ωB97M-V/SMD//B3LYP-D4 with no outer waters predicts that [Ga(C3H3O4)(H2O)5]2+ (solvent: water) (octahedral, singlet, ligand bound by 1 carboxyl O, protonated at carboxyl O; ligand, in any protonation state: malonate) has a Wiberg bond order from Ga to the ligand's carboxyl O of 0.49, a lowest Wiberg bond order from Ga to water of 0.38 and a highest Wiberg bond order from Ga to water of 0.41.
ωB97M-V/SMD//B3LYP-D4 with no outer waters gives aqueous [Ga(C4H5O6)(H2O)5]²⁺ (octahedral, singlet, ligand bound by 1 carboxyl O, protonated at alcohol O ×2 and carboxyl O; ligand, in any protonation state: L-tartrate) a Wiberg bond order from Ga to the ligand's carboxyl O of 0.47, a lowest Wiberg bond order from Ga to water of 0.39 and a highest Wiberg bond order from Ga to water of 0.41.
ωB97M-V/SMD//B3LYP-D4 with no outer waters predicts that [Ga(C2H3O3)(H2O)4]2+ (solvent: water) (octahedral, singlet, ligand bound by 1 alcohol OH and 1 carboxyl O, protonated at coordinated alcohol O; ligand, in any protonation state: glycolate) has a Wiberg bond order from Ga to the ligand's carboxyl O of 0.49, a Wiberg bond order from Ga to the ligand's alcohol OH of 0.37, a lowest Wiberg bond order from Ga to water of 0.38 and a highest Wiberg bond order from Ga to water of 0.41.
ωB97M-V/SMD//B3LYP-D4 with no outer waters predicts that Ga(C2H2O2S)(H2O)4⁺ (aq) (octahedral, singlet, ligand bound by 1 carboxyl O and 1 thiol S; ligand, in any protonation state: thioglycolate) has a Wiberg bond order from Ga to the ligand's carboxyl O of 0.46, a Wiberg bond order from Ga to the ligand's thiol S of 0.85, a lowest Wiberg bond order from Ga to water of 0.34 and a highest Wiberg bond order from Ga to water of 0.36.
ωB97M-V/SMD//B3LYP-D4 with no outer waters predicts that Ga(C3H5NO2S)(H2O)3⁺ (aq) (octahedral, singlet, ligand bound by 1 amine N, 1 carboxyl O and 1 thiol S; ligand, in any protonation state: L-cysteinate) has a Wiberg bond order from Ga to the ligand's carboxyl O of 0.41, a Wiberg bond order from Ga to the ligand's amine N of 0.40, a Wiberg bond order from Ga to the ligand's thiol S of 0.82, a lowest Wiberg bond order from Ga to water of 0.35 and a highest Wiberg bond order from Ga to water of 0.36.